Computed values

* hydroxylated (1̄11) surface of monoclinic HfO₂ with 2.3 terminal and 2.3 bridging OH groups per nm², surface Hf atom (bonded to 5 O, and to C of the adsorbate; 1.8 Å below the adsorbate-free surface's top heavy atom) beside intact adsorbed CH2, at a coverage of 0.76/nm²: HSE06 ΔSCF on r²SCAN+rVV10 geometries (remark: its lab check passed, but had no case like this; its calibration, in a metal, may not carry over; at best metastable, as a reacted form is lower; a bond of the surface opens; less sure for a transition metal in a compound) Hf 4f7/2 core ionization energy (relative to the vacuum level of the surface with no adsorbate, calibrated using one experimental peak) 21.02 eV